compound & system & theory & remark & result \\
\hline
Si-terminated C54 TiSi2(010) with 8.0 O atoms per nm², deposited at random and annealed & mean of 2 samples, cut with its top layer 0.72 Å above the next (Ti) layer, 163 Å² surface cell, with a the shortest axis and c the longest & r2SCAN & the bare face reconstructs in this cell & mean Si-O bond length between added atoms and the substrate 1.66 Å; mean Ti-O bond length between added atoms and the substrate 1.89 Å \\
single O adsorbate per surface cell on the Si-terminated (111) surface of fluorite NiSi₂ & cleavage plane chosen to leave the surface layer 0.78 Å above the adjacent (Ni) layer, 151 Å² in-plane cell & r2SCAN & - & mean Si-O bond length between added atoms and the substrate 1.54 Å \\